Computed values

wurtzite GaP (space group P63mc); r2SCAN meta-GGA (remark: doubtful: two programs disagree under PBEsol); lattice thermal conductivity along the c axis at 300 K 112.7 W/(m K); vs measured: GaP (F-43m): thermal conductivity 0.77 W/(cm K) (300 K, n-type)